1. LiVPO5 (C2/m): r2SCAN shortest distance from V to another atom 1.814 Å